DFT results

r²SCAN predicts that the (10-1) surface of Pd16B3 (C2/c) has a work function of 4.41 eV. HSE06 predicts that Ca2MgZnAs2Se (R3m) has a calculated least direct gap of 1.96 eV and a calculated band gap with spin-orbit coupling of 1.81 eV. r2SCAN+rVV10, against HSE06's band edges gives Be on Al's site in AlTeAt (Pnma) a defect's acceptor level, above the valence-band top of 0.56 eV, a defect's deepest level, from the nearer band edge of 0.56 eV, a peak of the defect's emission of 1.47 eV and a defect's classical barrier to capture of 1.54 eV. r²SCAN predicts that Li2MgNb4O8 (P2/m) has a shear modulus of 116 GPa and a Young's modulus of 283 GPa.